Simulation summary

- gaseous SnMe3(dmp), name: (3-dimethylaminopropyl)trimethyltin: binary-encounter-Bethe (BEB) theory on Hartree-Fock orbitals with an ωB97M-V threshold (remark: not checked against measurements) maximum total electron-impact ionization cross section 28.4 Å², electron energy at which the ionization cross section peaks 72 eV
- gaseous RhCp(cod), name: (1,5-cyclooctadiene)(cyclopentadienyl)rhodium: binary-encounter-Bethe (BEB) theory on Hartree-Fock orbitals with an ωB97M-V threshold (remark: not checked against measurements; Hartree-Fock's electronic state may differ from DFT's) maximum total electron-impact ionization cross section 35.5 Å², electron energy at which the ionization cross section peaks 75 eV
- gaseous CoBr(CO)2, name: bromodicarbonylcobalt: binary-encounter-Bethe (BEB) theory on Hartree-Fock orbitals with an ωB97M-V threshold (remark: not checked against measurements; Hartree-Fock's electronic state may differ from DFT's) maximum total electron-impact ionization cross section 11.5 Å², electron energy at which the ionization cross section peaks 84 eV
- gaseous HO2, name: hydroperoxyl radical: binary-encounter-Bethe (BEB) theory on Hartree-Fock orbitals with an ωB97M-V threshold maximum total electron-impact ionization cross section 3.14 Å²
- gaseous Sn(iPr), name: isopropyltin: binary-encounter-Bethe (BEB) theory on Hartree-Fock orbitals with an ωB97M-V threshold (remark: not checked against measurements) maximum total electron-impact ionization cross section 13.2 Å², electron energy at which the ionization cross section peaks 60 eV
- gaseous MgHEt, name: ethylhydridomagnesium: binary-encounter-Bethe (BEB) theory on Hartree-Fock orbitals with an ωB97M-V threshold (remark: not checked against measurements) maximum total electron-impact ionization cross section 9.55 Å², electron energy at which the ionization cross section peaks 62 eV
- gaseous AlCl3(PMe3), name: trichloro(trimethylphosphine)aluminium: binary-encounter-Bethe (BEB) theory on Hartree-Fock orbitals with an ωB97M-V threshold (remark: not checked against measurements) maximum total electron-impact ionization cross section 23.2 Å², electron energy at which the ionization cross section peaks 70 eV
- gaseous Hf(NEt2), name: (diethylamido)hafnium: binary-encounter-Bethe (BEB) theory on Hartree-Fock orbitals with an ωB97M-V threshold (remark: not checked against measurements; Hartree-Fock's electronic state may differ from DFT's) maximum total electron-impact ionization cross section 19.1 Å², electron energy at which the ionization cross section peaks 65 eV
- gaseous CuI, name: copper monoiodide: binary-encounter-Bethe (BEB) theory on Hartree-Fock orbitals with an ωB97M-V threshold (remark: not checked against measurements; its ionization threshold is unsure; Hartree-Fock's electronic state may differ from DFT's) maximum total electron-impact ionization cross section 9.21 Å², electron energy at which the ionization cross section peaks 59 eV
- gaseous MoBr4, name: molybdenum tetrabromide: binary-encounter-Bethe (BEB) theory on Hartree-Fock orbitals with an ωB97M-V threshold (remark: not checked against measurements; its ionization threshold is unsure; Hartree-Fock's electronic state may differ from DFT's) maximum total electron-impact ionization cross section 19.1 Å², electron energy at which the ionization cross section peaks 66 eV
- gaseous Ga(NH2), name: amidogallium: binary-encounter-Bethe (BEB) theory on Hartree-Fock orbitals with an ωB97M-V threshold (remark: not checked against measurements) maximum total electron-impact ionization cross section 5.89 Å², electron energy at which the ionization cross section peaks 71 eV
- gaseous Ir(OAc)2, name: bis(acetato)iridium: binary-encounter-Bethe (BEB) theory on Hartree-Fock orbitals with an ωB97M-V threshold (remark: not checked against measurements; Hartree-Fock's electronic state may differ from DFT's) maximum total electron-impact ionization cross section 18.8 Å², electron energy at which the ionization cross section peaks 89 eV
- gaseous SeF, name: selenium monofluoride: binary-encounter-Bethe (BEB) theory on Hartree-Fock orbitals with an ωB97M-V threshold (remark: not checked against measurements) maximum total electron-impact ionization cross section 4.61 Å², electron energy at which the ionization cross section peaks 76 eV
- gaseous Hf(NMe2)(OEt), name: (dimethylamido)(ethoxo)hafnium: binary-encounter-Bethe (BEB) theory on Hartree-Fock orbitals with an ωB97M-V threshold (remark: not checked against measurements; Hartree-Fock's electronic state may differ from DFT's) maximum total electron-impact ionization cross section 19.8 Å², electron energy at which the ionization cross section peaks 71 eV
- gaseous AlEtCl, name: chloro(ethyl)aluminium: binary-encounter-Bethe (BEB) theory on Hartree-Fock orbitals with an ωB97M-V threshold (remark: not checked against measurements) maximum total electron-impact ionization cross section 12.1 Å², electron energy at which the ionization cross section peaks 66 eV
- gaseous W(CO)4, name: tetracarbonyltungsten: binary-encounter-Bethe (BEB) theory on Hartree-Fock orbitals with an ωB97M-V threshold (remark: not checked against measurements; Hartree-Fock's electronic state may differ from DFT's) maximum total electron-impact ionization cross section 16.3 Å², electron energy at which the ionization cross section peaks 84 eV